DFT results

When the (100) face of CuIrMg3 (Cmcm) (8.9-Å-thick slab) is calculated with optB86b-vdW (remark: doubtful), the density of states within about 0.2 eV of the Fermi level is 0.469 states/eV per atom.
When Ca2CdO3 (Immm) is calculated with PBEsol, the formation energy is -2.40 eV/atom.
We ran LDA+SOC on a film with its surfaces parallel to the (001) planes of indium(II) selenide (roughly 9 angstroms thick) and found that its density of states within about 0.2 eV of the Fermi level is 0.386 states/eV per atom.
We ran HSE06+D3(BJ) on a neutral Se-on-S antisite defect (site 2 of 6) in VMo3S6Se2 (Pm) (24-atom cell, μi = μi(pure element)) (remark: doubtful: it includes the strain energy of another functional's geometry) and found that its formation energy is 0.41 eV.
When the (11-20) surface of KGeVCl6 (P312) (13.0 Å film) is calculated with LDA, the electron affinity is 5.21 eV.
We ran CHGNet 0.3.0 (machine-learned potential) on the (11-20) surface of In2Al2NP3 (P3m1) (9.6 Å film) and found that its surface energy is 0.36 J/m2.
We ran PBE0 on Ga substituting for Mn (8-fold site) in La3Mn2Sb3O14 (R-3m) (1 in 4) (remark: doubtful) and found that its calculated widest gap near the Fermi level is 1.216 eV.
When tetragonal double perovskite AuAgCs2Cl6 is calculated with AM05, the mean electron effective mass is 0.65 m_e.
When TaNb4Se4 (I4/m) is calculated with r²SCAN, the density is 8.475 g/cm³, the mean distance to the nearest neighbour is 2.636 Å, the lattice constant a is 9.961 Å, the lattice constant c is 3.430 Å, the mean distance from Nb to its 7 nearest neighbours is 2.721 Å and the mean distance from Ta to its 7 nearest neighbours is 2.871 Å.
When a Br substitutional on I in a sheet of calcium diiodide (1-in-24 replacement) is calculated with r²SCAN, the calculated widest gap near the Fermi level is 4.423 eV and the calculated gap between filled and empty levels is 4.423 eV.
We ran r2SCAN+SOC on a neutral S vacancy (next to 1 Mo and 2 W) in W2TiMoS8 (Pmm2) (24-atom cell, from the pure elements) (remark: doubtful: it includes the strain energy of another functional's geometry) and found that its formation energy is 3.35 eV.
When a neutral Rh-site vacancy in Ga5RhSc (P4/mmm) (28-atom cell, μi = μi(pure element)) is calculated with OFR2 (remark: doubtful: it includes the strain energy of another functional's geometry), the formation energy is 2.24 eV.